Simulation summary

tetragonal ordered BaTe0.5S0.5 in P4/mmm by r2SCAN+rVV10 => energy offset between the first and second valence bands 0.00 eV